formula  system  theory  remark  result
monoclinic β-Ga2O3 (C2/m) with 2.5% of the Ga atoms replaced by Nb (9.5×10²⁰ cm⁻³)  dopants: neutral and periodic, site neighbors: 6 O, lattice: undoped r2SCAN, site symmetry: m, SOC: off  r2SCAN  not checked against measurements; dopant states pin the Fermi level, so the carrier count is an estimate  mean energy of the minority-spin Nb d level in the conduction band (above the valence band edge) 4.84 eV; bottom of the minority-spin Nb d level in the conduction band (above the valence band edge) 4.62 eV; top of the minority-spin Nb d level in the conduction band (above the valence band edge) 5.16 eV; occupancy of the minority-spin Nb d level in the conduction band 0.0 %; share on Nb of the minority-spin Nb d level in the conduction band 68 %
the gas-phase reaction WHCl3 → WCl2 + HCl  -  transition-state theory on ωB97M-V//PBE0-D3(BJ)  not checked against measurements; spin-contaminated; the products need a change of spin  base-10 logarithm of the high-pressure limiting rate constant (in s⁻¹) at 200 °C -18.4; base-10 logarithm of the high-pressure limiting rate constant (in s⁻¹) at 300 °C -12.7; base-10 logarithm of the high-pressure limiting rate constant (in s⁻¹) at 400 °C -8.6